* amorphous Si3N4 with 4.3 NH2 and 4.3 NH per nm², reaction Ru(chd)(CO)3 → Ru(chd)(CO)2* + CO (Ru(chd)(CO)3 = tricarbonyl(1,3-cyclohexadiene)ruthenium) at a full inhibitor layer of butanal (bound by butanal → C4H8O*; 0.9 per nm²), 1.16 nm² cell: r²SCAN+rVV10 (remark: not checked against measurements; an unconfirmed saddle; its edge-sharing tetrahedra may be unusually reactive; one patch of a glass that a learned potential made; the slab has a lower form) ΔE_TS (vs. separated reactants) 0.79 eV, surface reaction barrier starting from the adsorbed state 1.60 eV, shift of the transition-state energy by the inhibitor, inhibited less uninhibited surface, each at its best site -0.04 eV
* amorphous SiO2 with 4.1 OH/nm², reaction [C2H3O2]* + AlMe3 → Me* + [C2H3O2]AlMe2 (AlMe3 = trimethylaluminium) at a full inhibitor layer of acetic acid (bound by AcOH + OH* → C2H3O2* + H2O; 3.4 per nm²), less one molecule per cell,, 1.45 nm² supercell: HSE06-D3(BJ)//r²SCAN+rVV10 (remark: not checked against measurements; from a constrained structure, not a true saddle; one patch of a glass that a learned potential made; the slab has a lower form) ΔE_TS (vs. separated reactants) 0.05 eV, surface reaction barrier starting from the adsorbed state 1.11 eV
* amorphous Al2O3 with 7.2 OH/nm², reaction O-H* + HfCl4 → O-HfCl3* + HCl at a full inhibitor layer of bis(dimethylamino)dimethylsilane (bound by SiMe2(NMe2)2 + H* → SiC4H12N* + C2H7N; 1.8 per nm²), 1.11 nm² supercell: rev-vdW-DF2//r²SCAN+rVV10 (remark: not checked against measurements; a lower path may exist; from a constrained structure, not a true saddle; one patch of a glass that a learned potential made; the slab has a lower form; the top may be a constrained point on the way into the layer) ΔE_TS (vs. separated reactants) -0.19 eV, shift of the transition-state energy by the inhibitor, inhibited less uninhibited surface, each at its best site 1.14 eV
* Ru(0001) (clean surface), reaction [C5H7O2]* + HfCp2Cl2 → Cl* + [C5H7O2]Hf(C5H5)2Cl* (HfCp2Cl2 = dichlorobis(cyclopentadienyl)hafnium) at a full inhibitor layer of acetylacetone (enol) (bound by Hacac → C5H7O2* + ½ H2; 2.5 per nm²), 1.57 nm² supercell: r²SCAN+rVV10 (remark: not checked against measurements; an unconfirmed saddle) ΔE_TS (vs. separated reactants) 0.03 eV, surface reaction barrier starting from the adsorbed state 0.99 eV